[vdW-DF3-opt2] hexagonal Y3Ni2CuAl3 in P-62m, No. 189, (10-10)-oriented surface, 18.1-Å-thick slab: DOS near E_F (about ±0.2 eV) = 0.738 states/eV per atom
[DFT (r2SCAN)] hexagonal LuPtP in P-6m2, No. 187, (11-20)-oriented surface, 6.1-Å-thick slab: DOS near E_F (about ±0.2 eV) = 0.296 states/eV per atom
[DFT (PBEsol)] Sc3CoIn2 in P4/mmm, (110) surface, 9.0 Å film: DOS near E_F (about ±0.2 eV) = 0.865 states/eV per atom, largest on-site spin moment = 0.000 μB
[rVV10] rhombohedral CoSe in R-3m, No. 166: DOS near E_F (about ±0.2 eV) = 1.101 states/eV per atom, mean magnitude of the group velocity on the Fermi surface = 2.750 10⁵ m/s
[r²SCAN+SOC] tetragonal CaRh2GaSi in P4/nmm, No. 129, (100)-oriented surface, 8.2-Å-thick slab: DOS near E_F (about ±0.2 eV) = 0.387 states/eV per atom
[DFT (r2SCAN)] tetragonal BaAu2Sn2 in P4/nmm, No. 129, (100)-oriented surface, 4.8-Å-thick slab (remark: doubtful): DOS near E_F (about ±0.2 eV) = 0.475 states/eV per atom
[PBEsol+D3(BJ)] LiUN2 in I41/amd, (001) surface, 8.3 Å film: DOS near E_F (about ±0.2 eV) = 1.005 states/eV per atom, spin polarisation of the electronic states near the Fermi level = 97.48 %, largest on-site spin moment = 0.855 μB
[optB86b-vdW] YMn2Si2 in I4/mmm, (100) surface, 7.7 Å film: DOS near E_F (about ±0.2 eV) = 0.659 states/eV per atom, spin polarisation of the electronic states near the Fermi level = -21.04 %, largest on-site spin moment = 2.614 μB
[DFT (PBEsol)] Ti2Se in C2/m, (100) surface, 20.6 Å film: DOS near E_F (about ±0.2 eV) = 1.071 states/eV per atom
[DFT-LDA] hexagonal Zr2TiN in P63/mmc, No. 194, (11-20)-oriented surface, 6.3-Å-thick slab: DOS near E_F (about ±0.2 eV) = 1.351 states/eV per atom
[r²SCAN+D3(BJ)] rhombohedral Cu2MoCl6 in R-3, No. 148, two-dimensional structure, 2 monolayers: DOS near E_F (about ±0.2 eV) = 0.520 states/eV per atom, spin polarisation of the electronic states near the Fermi level = 99.94 %, largest on-site spin moment = 2.053 μB
[HISS] Fe4IrAl5 in P4/mmm, (110) surface, 8.2 Å film: DOS near E_F (about ±0.2 eV) = 0.164 states/eV per atom, spin polarisation of the electronic states near the Fermi level = 39.48 %, largest on-site spin moment = 3.052 μB
[DFT (r2SCAN)] orthorhombic Ti2VSi2Ge in Cmmm, No. 65, (010)-oriented surface, 12.8-Å-thick slab: DOS near E_F (about ±0.2 eV) = 0.573 states/eV per atom
[hybrid DFT (HSE06)] LaAgCu, film, in (110) orientation,, ca. 8 Å thick, in the ordered crystal's own setting, outermost La sites occupied by Sc: DOS near E_F (about ±0.2 eV) = 0.547 states/eV per atom
[DFT (r2SCAN)] orthorhombic Ni2HfSi in Pmma, No. 51, (001)-oriented surface, 18.1-Å-thick slab: DOS near E_F (about ±0.2 eV) = 0.624 states/eV per atom
[TM] cubic Co in Fm-3m, No. 225, (111)-oriented surface, 10.0-Å-thick slab: DOS near E_F (about ±0.2 eV) = 0.977 states/eV per atom, spin polarisation of the electronic states near the Fermi level = -70.62 %, largest on-site spin moment = 1.788 μB